Computed values

one adsorbed Ir atom at a B-type step (triangular microfacet) of Ir(111) with an alternating Ir–Sn step edge was studied in transition-state theory on RPBE with r²SCAN+rVV10's prefactor (remark: the same calculation in r2SCAN+rVV10 missed its lab check on barriers; the adatom is metastable, as it's lower once it enters or rearranges the surface; the added element's arrangement is assumed), where its rate per path of descending the step by a hop (25 °C) equals 0.052 s⁻¹, its rate per path of descending the step by a hop (100 °C) equals 27 s⁻¹, its rate per path of descending the step by a hop (250 °C) equals 33000 s⁻¹ and its rate per path of descending the step by a hop (400 °C) equals 1.7e+06 s⁻¹.
Within transition-state theory on PBEsol, a single Rh adatom at an A step (with a square microfacet), with Ge in every second site of its edge, of Rh(111) (remark: the same calculation in r2SCAN+rVV10 missed its lab check on barriers; the adatom is metastable, as it's lower once it enters or rearranges the surface; the added element's arrangement is assumed) is found to have a rate per path of descending the step by a hop (25 °C) of 0.33 s⁻¹, a rate per path of descending the step by a hop (100 °C) of 140 s⁻¹, a rate per path of descending the step by a hop (250 °C) of 130000 s⁻¹ and a rate per path of descending the step by a hop (400 °C) of 5.7e+06 s⁻¹.
Within transition-state theory on r²SCAN+rVV10, a single adatom of Al at a step of type A (square microfacet) on Cu(111) (remark: this method missed its lab check on barriers) is found to have a rate per path of descending the step by a hop (25 °C) of 41000 s⁻¹, a rate per path of descending the step by a hop (100 °C) of 1.6e+06 s⁻¹, a rate per path of descending the step by a hop (250 °C) of 1.1e+08 s⁻¹ and a rate per path of descending the step by a hop (400 °C) of 1.1e+09 s⁻¹.
a single Mo adatom at a close-packed step, with Si in every second site of its edge, of Mo(110) was studied in transition-state theory on PBEsol with r²SCAN+rVV10's prefactor (remark: the same calculation in r2SCAN+rVV10 missed its lab check on barriers; the adatom is metastable, as it's lower once it enters or rearranges the surface; the added element's arrangement is assumed), where its rate per path of descending the step by a hop (25 °C) equals 1.2e-17 s⁻¹, its rate per path of descending the step by a hop (100 °C) equals 1e-11 s⁻¹, its rate per path of descending the step by a hop (250 °C) equals 6.1e-05 s⁻¹ and its rate per path of descending the step by a hop (400 °C) equals 0.34 s⁻¹.